Calculated properties

- MoCp(CO)2(NO) adsorbed on Mo(110) precovered with 4.6 NH per nm², 1.75 nm² cell: r²SCAN+rVV10//rev-vdW-DF2 (remark: the same calculation in rev-vdW-DF2 missed its lab check on clean surfaces; an adsorbed state may be short-lived) adsorption energy (negative values indicate binding) -6.02 eV